Crystal & Space group & Case & Theory & Remark & Result & experimental value \\
\hline
Ti3Mo2Al & P4/mmm & neutral N interstitial, 24-atom cell & r²SCAN & - & DOS near E_F (about ±0.4 eV) 0.862 states/eV per atom & - \\
La2Rh2Au(110) surface & Cmmm & 11.4 Å slab & r2SCAN+SOC & doubtful: it includes the strain energy of another functional's geometry & E_surf 1.17 J/m2 & - \\
AsOF & P2_1/c & - & BEEF-vdW & - & calculated largest energy gap near the Fermi level 4.194 eV; calculated energy gap between occupied and unoccupied states 4.194 eV & - \\
Sc5CuSe8 & F-43m & - & HSE & - & hole effective mass (harmonic mean over directions) 0.652 m0 & - \\
AuAl & P-6m2 & Sn at the Al position, 1/12 substitution & optB88-vdW & doubtful: it includes the strain energy of another functional's geometry & substitutional energy 1.34 eV & - \\
In4GaP5 & I-4 & (100) surface, 13.7 Å film & GGA-PBEsol & - & calculated E_gap 0.87 eV & bulk Ga0.2In0.8P (alloy, F-43m): band gap 1.54 eV (single crystal, 300 K, direct, absorption) \\
ordered CdS0.8Se0.2(11-20) surface & R-3m & 5.8 Å slab & vdW-DF & - & DOS near E_F (about ±0.2 eV) 0.334 states/eV per atom & - \\
RhZnSn & F-43m & Al at the Zn position, 1/8 substitution & GGA-PBEsol & - & substitutional energy -0.73 eV & - \\